Computed values

When an In atom (bonded to 5 O; 3.53 Å from the defect) at interstitial H (charge +1; as a hydroxyl; nearest metals Zn at 2.2 Å, Zn at 2.4 Å, In at 2.5 Å, Ga at 2.7 Å and Ga at 2.8 Å) in InGaZnO4 in the amorphous phase is calculated with LAK on r2SCAN geometries (remark: such values missed their lab check, which had only other elements; a learned potential made the glass), the ¹¹⁵In quadrupolar coupling constant C_Q is -266 MHz.